When Mn₂O₄V (space group Imma) is calculated with DFT (r2SCAN), the maximum local moment m_max is 3.90 μB, the net magnetization is 0.00 T and the FM stabilisation energy against the most favourable competing order is -45 meV per magnetic atom.
When triclinic CaGe₂O₅ (gap: G0W0, wavelength: 589, thickness: 500) is calculated with r2SCAN with independent particles and G0W0's gap, at 589 nm, the real part of the refractive index at 589 nm (provided the direct gap exceeds the photon energy) is 1.80 and the birefringence at 589 nm (if below the direct band gap) is 0.042.